CuNiRh4S8 (F-43m) by revPBE -> density of states within about 0.4 eV of the Fermi level 0.615 states/eV per atom
ordered Hf0.5Zr0.25Ti0.25S0.5Se1.5 (Cm), -0.75% biaxial strain in the (100) plane by rev-vdW-DF2 -> density of states within about 0.4 eV of the Fermi level 0.184 states/eV per atom, energy relative to the unstrained cell 1.205 meV/atom, mean in-plane stress, positive in tension -1.044 GPa
In4Cu3Ni5 (P3m1) by r2SCAN meta-GGA -> density of states within about 0.4 eV of the Fermi level 0.515 states/eV per atom
Mo2WNbS8 (Pmm2), at 1.5 GPa by PBE+D3(BJ) (remark: doubtful) -> density of states within about 0.4 eV of the Fermi level 0.239 states/eV per atom
Mo2Nb2Hf2C5 (Cm), +1.6% biaxial strain in the (001) plane by r2SCAN meta-GGA -> density of states within about 0.4 eV of the Fermi level 0.340 states/eV per atom, energy relative to the unstrained cell 9.066 meV/atom, mean in-plane stress, positive in tension 7.253 GPa
Nb3ReS4Se4 (P3m1) by DFT-LDA -> density of states within about 0.4 eV of the Fermi level 0.668 states/eV per atom
W3NbSi8 (P2/m) by MS2 -> density of states within about 0.4 eV of the Fermi level 0.225 states/eV per atom
Ge5C (P2/m) by DFT-LDA -> density of states within about 0.4 eV of the Fermi level 0.122 states/eV per atom
B2AlP3 (P3m1) by DFT (PBE) (remark: doubtful) -> density of states within about 0.4 eV of the Fermi level 0.082 states/eV per atom
GeSi8C3 (Cm), +2% uniaxial strain along [001], other dimensions held by DFT (PBE) -> density of states within about 0.4 eV of the Fermi level 0.133 states/eV per atom
NbMoW2Te8 (P3m1), at 4 GPa by DFT-LDA (remark: doubtful) -> density of states within about 0.4 eV of the Fermi level 0.269 states/eV per atom
LiCo2 (P63/mmc), no spin by DFT-LDA (remark: doubtful) -> density of states within about 0.4 eV of the Fermi level 1.572 states/eV per atom
Ti3NbO8 (C222) by DFT (PBEsol) (remark: doubtful) -> density of states within about 0.4 eV of the Fermi level 0.336 states/eV per atom
Mn2AsCl (P4mm), -1.2% biaxial strain in the (001) plane by DFT-LDA (remark: doubtful) -> density of states within about 0.4 eV of the Fermi level 0.480 states/eV per atom
NbVN2 (Pmm2) by DFT (PBE) -> density of states within about 0.4 eV of the Fermi level 0.183 states/eV per atom
SnZrNb2S8 (P3m1), -1.6% biaxial strain in the (0001) plane by r²SCAN+D3(BJ)+SOC -> density of states within about 0.4 eV of the Fermi level 0.309 states/eV per atom
Nb4Zr2C3N3 (P3m1), -2.4% biaxial strain in the (10-10) plane by DFT (PBEsol) -> density of states within about 0.4 eV of the Fermi level 0.276 states/eV per atom
ordered Hf0.5Zr0.5TaS4 (P2/m), -3% uniaxial strain along [010] by DFT (PBE) -> density of states within about 0.4 eV of the Fermi level 0.325 states/eV per atom
MgAl (Fd-3m) by DFT-LDA -> density of states within about 0.4 eV of the Fermi level 0.465 states/eV per atom
Ti3Ta2Nb2N7 (R3m) by DFT-LDA -> density of states within about 0.4 eV of the Fermi level 0.431 states/eV per atom
VMn3O8 (R-3m), +1.5% uniaxial strain along [11-20] by DFT-LDA -> density of states within about 0.4 eV of the Fermi level 0.356 states/eV per atom, largest spin moment on one atom 2.728 μB
Nb5As6 (P63/mcm) by DFT-LDA -> density of states within about 0.4 eV of the Fermi level 0.617 states/eV per atom
Re4STe7 (Cm) by rev-vdW-DF2 -> density of states within about 0.4 eV of the Fermi level 0.343 states/eV per atom
Sr3Ru2O5Br2 (I4/mmm), -3% biaxial strain in the (001) plane by DFT (PBEsol) -> density of states within about 0.4 eV of the Fermi level 0.560 states/eV per atom, energy relative to the unstrained cell 10.94 meV/atom, mean in-plane stress, positive in tension -4.177 GPa